When Cs2SnHgBr6 (R-3) is calculated with PBEsol, the V/N is 35.7 A^3/atom.